With r2SCAN meta-GGA, we obtain for an O atom (bonded to 1 In and 3 Zn; 2.88 Å from the defect) at interstitial H (charge -1; as a hydroxyl; nearest metals Zn at 2.3 Å, Zn at 2.5 Å, Zn at 2.5 Å, Zn at 2.5 Å and In at 2.8 Å) in amorphous In-Zn oxide (In:Zn = 1:5) (remark: such values missed their lab check; a learned potential made the glass; it may ionize in a larger cell; metals trap two of the electrons, and in HSE06 such forms are almost never as stable as charge +1; includes a lasting rearrangement of the glass; the sign means little, as η is near 1) a C_Q (e²qQ/h) of ¹⁷O of 2.43 MHz and an EFG asymmetry parameter η of 0.99.

With r2SCAN+rVV10, we obtain for the band of the Pt-O stretch of O bonded to Pt and Ru (mixed with the symmetric Pt-O stretch of O bonded to three Pt; 2 modes per cell) at the reacting site after the step RuO4 → RuO3* + O* on bare Pt(111) (1.1 nm² cell) (remark: such values missed their lab check in r2SCAN+rVV10; the product may have lower forms) an intensity-weighted harmonic frequency ΣI_iω_i/ΣI_i of 454 1/cm.

With harmonic transition-state theory on r2SCAN+rVV10//rev-vdW-DF2, we obtain for the reaction Mo(CH3C(O)CC(CH3)O)(acac)* → Mo(acac)* + CH3C(O)CC(CH3)O* on Mo(110) precovered with 11.4 O per nm² (1.75 nm² cell, acac: acetylacetonate) (remark: the same calculation in rev-vdW-DF2 missed its lab check on clean surfaces' barriers; the layer has a lower arrangement that the search missed; the layer rearranges into a higher form than its reference, and a lower one may exist; the barrier may be too low, as DFT didn't follow the whole path) a log10 of the reverse rate constant in s⁻¹ at 300 °C, per site at unit coverages of -13.1.

With r2SCAN on PBEsol geometries, we obtain for Ti₃₆Si₅₄N₁₀ (amorphous) (melt-quench model) (remark: a learned potential made the glass) a total DOS per atom at the Fermi energy of 0.47 states/(eV atom).

Calculations on BaTiO₃ perovskite with combined La_Ba and K_Ba substitution (1 and 1 per 8 f.u.) (most stable arrangement identified, unstressed, Cm (No. 8), pseudo-cubic frame a ≤ b ≤ c, mechanically clamped monodomain at 0 K) with r2SCAN+rVV10 with PBEsol's Born charges and ε∞ (remark: this method missed its lab check; functionals disagree over twofold along one direction; the cell is polar, so this may be a frozen ferroelectric's response) yield a minimum principal static relative permittivity of 40.4, a median eigenvalue of the static permittivity tensor εs of 88.4 and a highest principal value of the static permittivity tensor of 97.8.

With r2SCAN meta-GGA, we obtain for Na on Ca's site in CaF2 (Fm-3m) (net spin 1 μB at charge 0 and 0 μB at charge -1) (remark: such values missed their lab check) an E_rel (q = -1, from the q = 0 geometry) of 2.92 eV.

Calculations on the reaction Ni(iPr-amd)2* → Ni(CH3CH(CH3)NC(CH3)NC(CH3)CH3)(iPr-amd)* + H* on Al/Ni-terminated NiAl(110) precovered with 0.6 iPr-amd per nm² (1.64 nm² cell, iPr-amd: N,N'-diisopropylacetamidinate) with rev-vdW-DF2 (remark: this method missed its lab check on clean surfaces' barriers; the layer rearranges into a higher form than its reference, and a lower one may exist) yield a transition-state energy relative to the adsorbed reactant of 1.35 eV.

Calculations on an individual Rh atom on the (100) surface of Al with r2SCAN+rVV10 (remark: this method missed its lab check on barriers; the adatom is metastable, as it's lower once it enters or rearranges the surface; it may sink or react before it hops; the adatom is partly embedded, or the surface buckles under it) yield an adatom migration barrier for hopping in the most favorable direction of 0.313 eV.

Calculations on the band of the bend of OH bonded to two Hf (mixed with the bend of CH bonded to two C and Hf; one mode per cell) at the reacting site after the step O-H* + HfCp2Cl2 → O-Hf(C5H5)2Cl* + HCl on hydroxylated m-HfO₂(1̄11) (2.3 terminal OH and 2.3 μ-OH per nm²) (cell covering 1.3 square nanometres) with GGA-PBEsol (remark: not checked against measurements; the product may have lower forms) yield an infrared intensity per cell for polarization perpendicular to the surface of 2.4 km/mol.

Calculations on a Zn atom (bonded to 4 O; 2.81 Å from the defect) at an O vacancy holding one H (charge +1; as H on metal; the missing O was bonded to 4 Zn; nearest metals Zn at 1.8 Å, Zn at 2.1 Å, Zn at 2.7 Å, Zn at 2.8 Å and Ga at 3.5 Å) in amorphous In-Ga-Zn oxide (In:Ga:Zn = 1:3:6) with r2SCAN meta-GGA (remark: such values missed their lab check; a learned potential made the glass) yield a C_Q(⁶⁷Zn) of 39.1 MHz and an EFG asymmetry parameter η of 0.22.

Calculations on the recoil ejection of Cl from the surface of initially bare TiN(111), ending in Ti, then modified (N replaced by 3 Cl: 3.2 per nm²) (Cl recoil perpendicular to and away from the surface, outermost site, 3 Cl–Ti surface bonds, cell area 0.93 nm², 0 K) with r2SCAN molecular dynamics (remark: not checked against measurements) yield a recoil energy at the ejection threshold of 4.84 eV and a ratio of the threshold recoil energy Tth to the fixed-atom removal energy E_rem of 1.03.

Calculations on the cleavage of the Si–O bond by aqueous OH⁻ in the Si(OSiH₃)(OH)₂-OSiH₃ cluster model of SiO₂ (6 additional explicit water molecules, 1 M etchant, associative mechanism) with LC-ωPBE-D3(BJ)/SMD//B3LYP-D4 (remark: this method missed its lab check) yield a largest free energy barrier at 25 °C measured from the reactants or any preceding minimum of 68.4 kJ mol⁻¹ and a log10(k_Eyring/s⁻¹) per bond at 25 °C with 1 mol/L etchant of 0.8.

Calculations on substitutional C at an inner N site in a freestanding WSi₂N₄ monolayer with r2SCAN+rVV10+SOC (remark: a shallow level, mostly set by the cell's size; depends on the cell's size; such values missed their lab check) yield an E(0/1-) - E_VBM of 0.44 eV, an E_CBM - E(0/1-) of 1.79 eV and a position of the 0/-1 defect transition level relative to E_vac of -4.78 eV.

Calculations on a pair made of zirconium at the aluminum position and germanium at the aluminum position (Zr_Al–Ge_Al) in AlN (charge +1, spin 1/2, about Cs symmetry, nucleus: Zr with 5 N at 2.04 to 2.71 Å, part of the defect and with the most spin) with r2SCAN on HSE06 geometries (remark: hardly checked against measurements for such a metal; this charge is never the stable one; the orbital term is left out, and may be large; the isotropic part lacks core polarization; in a test radical the isotropic part was over 25% off the all-electron value) yield a ⁹¹Zr dipolar hyperfine term T (A∥ = a_iso + 2T) of 17.9 MHz.

Calculations on an ordered monolayer of the phosphonic acid C4H11O3P (R-PO(OH)2 → RPO3H* + ½ H2, R = butyl) on Rh(111) (clean surface) (3.22 molecules per square nanometre, with 1 in the computational cell) with rev-vdW-DF2 yield a n(gauche) for the tail bonds of 0 per cell, an average number of bonds between adsorbate and surface, Nb of 2 per molecule and an average O–Rh bond length (molecule–surface) of 2.12 Å.

Calculations on gaseous SiF3(NCO) (name: trifluoro(isocyanato)silane) with binary-encounter-Bethe (BEB) theory on G0W0 levels//ωB97X-D3(BJ) (remark: not checked against measurements) yield an electron collisional ionisation rate coefficient in a Maxwellian plasma with kT_e = 2 eV of 3.8e-17 m³/s, an electron collisional ionisation rate coefficient in a Maxwellian plasma with kT_e = 3 eV of 5.3e-16 m³/s, an electron collisional ionisation rate coefficient in a Maxwellian plasma with kT_e = 5 eV of 5.5e-15 m³/s and an electron collisional ionisation rate coefficient in a Maxwellian plasma with kT_e = 10 eV of 4.2e-14 m³/s.

Calculations on C₂H₂* → 2 CH* on Ir(100) with r2SCAN+rVV10//rev-vdW-DF2 (remark: the same calculation in rev-vdW-DF2 missed its lab check) yield a transition-state energy relative to the adsorbed reactant of 1.28 eV and a transition-state energy referenced to the vapor-phase reactant of -2.76 eV.

With rev-vdW-DF2, we obtain for the SiH₃–H bond-breaking step SiH₄* → SiH₃* + H* on Si-terminated CoSi₂(111) with 6.3 CH₂CHCH₂ nm⁻² preadsorbed (1.12 nm² of surface per periodic cell) (remark: this method missed its lab check on clean surfaces' barriers; the surface itself rearranges; the layer rearranges into a higher form than its reference, and a lower one may exist; the barrier may be too high, as the path starts above the reactants' lowest state; the search may have missed a lower arrangement of the layer; the barrier may be too low, as DFT didn't follow the whole path) an activation energy of the reverse reaction from the separately adsorbed products of 1.93 eV.

With r2SCAN on HSE06 geometries, we obtain for a pair made of nitrogen at the oxygen position and calcium at the gallium position (N_O–Ca_Ga) in β-Ga₂O₃ (charge +3, spin 1/2, on the O site with 3 Ga at a mean 1.91 Å and the Ga site with 6 O at a mean 2.00 Å, about C1 symmetry, nucleus: Ca with 5 O at 2.13 to 2.33 Å, part of the defect, 3.39 Å from the atom with the most spin) an eQV_zz/h for ⁴³Ca of -8.47 MHz and a spin density integrated over the atom's Voronoi cell of 0.003 electrons.

Calculations on an ordered monolayer of the carboxylic acid C7HF5O2 (R-COOH → RCOO* + H*, R = pentafluorophenyl, H* on a surface anion) on bare (0001)-oriented α-Al₂O₃ substrate (3.41 molecules per square nanometre, with 2 in the computational cell) with BEEF-vdW on rev-vdW-DF2 geometries (remark: this kind of calculation missed its lab check; such changes were mostly too negative) yield a ΔΦ (vacuum level shift, no band bending) of 0.16 eV.

With rev-vdW-DF2//r2SCAN+rVV10, we obtain for the etch step (*N)2(*NH)SiCl + HCl(g) + H2O(g) → (*N)(*NH)SiCl2 + *NH + H2O(g) (HCl breaking the Si-N back bond (to *N), with H2O as the proton's relay) on β-Si3N4(0001) with 6.0 Cl and 6.0 NH per nm² (1.50 nm² cell) (remark: not checked against measurements) a ΔE_ads of the co-adsorbed reactant pair (negative if favorable) of -0.57 eV and a rxn energy (sep. reactants → sep. products, best site found) of 0.93 eV.

With r2SCAN meta-GGA, we obtain for CdTe (No. 216) (under uniaxial tension along [211], all other stress components relaxed) a true stress at 1% tensile strain of 0.40 GPa, a true stress at 2.5% tensile strain of 1.00 GPa, a true stress at 5% tensile strain of 2.04 GPa, a true stress at 7.5% tensile strain of 3.06 GPa, a true stress at 10% tensile strain of 4.03 GPa and a true stress at 12.5% tensile strain of 4.92 GPa.

Calculations on the reaction HI* → H* + I* on Ru(0001) precovered with 0.6 cymene per nm² (1.59 nm² cell, cymene: p-cymene) with RPBE//rev-vdW-DF2 (remark: the path may rise further; only an estimate, as no saddle converged) yield an activation energy of the reverse reaction from the separately adsorbed products of 2.27 eV.

Calculations on vanadium (V, which isn't a vacancy) on Zn's site in MgZnSe2 (P-4m2) (an ordered alloy) with r2SCAN+rVV10 with HSE06 band edges (remark: this method missed its lab check on levels) yield an E_ZPL (hole capture, initial charge 0) of 1.70 eV, a relaxation energy E_rel (hole capture, initial charge 0) of 0.46 eV, a ⟨ħω⟩ (h⁺ capture, initial q = 0) of 25 meV, a lower bound on the Huang–Rhys factor S for hole capture in charge state 0 of 18.0, a crossing-point barrier for nonradiative multiphonon hole capture by the center in charge state 0 of 0.84 eV and a luminescence band width at 300 K for capture of a hole by the defect with charge 0 of 0.38 eV.